First-principles data

| crystal | symmetry | method | result |
|---|---|---|---|
| YMoO₃ | Pnma, orthorhombic | r²SCAN+U | K_0 186 GPa |
| KTlAgCl3 | P21/m | r²SCAN+rVV10 | CBM effective mass 0.88 m_0 |